DFT results

compound	system	theory	remark	result
a-SiO<sub>2</sub> slab carrying 1.4 free OH per nm² of surface	etch step (*O)SiF3 + HF(g) + NH3(g) → *OH + NH3(g) + SiF4(g) (HF breaking the last Si-O back bond, with NH3 as the proton's relay; once the site has reacted with 2 HF), at the Si that starts bonded to F at 1.56, F at 1.57, F at 1.58 and O at 1.59 Å, whose 1.59 Å bond breaks, 1.45 nm² cell	r2SCAN+rVV10	not checked against measurements; one patch of a glass that a learned potential made; one site of one small amorphous model; the surface is metastable, as it has a lower form	E(slab with both reactants co-adsorbed) − E(slab) − ΣE(isolated molecules) -1.64 eV; ΔE<sub>rxn</sub> with reactants and products at infinite separation 0.04 eV
β-Si<sub>3</sub>N<sub>4</sub>(0001) with 6.0 × 10¹⁴ NH<sub>2</sub>/cm² and 6.0 × 10¹⁴ NH/cm²	etch step (*N)2(*NH)ZrF + HF(g) + H2O(g) → (*N)2ZrF2···*NH2 + H2O(g) (HF adding across the Zr-N back bond (to *NH), with H2O as the proton's relay; Zr in place of the reacting Si atom; the site also has a dative bond to *NH), 1.50 nm² cell	HSE06-D3(BJ)//r2SCAN+rVV10 with a ωB97M-V cluster correction	not checked against measurements; a proton is already shared or passed in the adsorbed state	E(slab with both reactants co-adsorbed) − E(slab) − ΣE(isolated molecules) -1.20 eV